tetragonal Ta-Nb-In compound TaNbIn (space group I4mm, tetragonal), Pb incorporated on the In sublattice, 1 in every 9 substituted by DFT-HSE06 -> substitutional energy 0.28 eV
trigonal silver aluminum sulfide (AgAlS2) (space group P3m1, trigonal), Fe incorporated on the Ag sublattice, 1 in every 9 substituted by DFT-r2SCAN -> substitutional energy 1.11 eV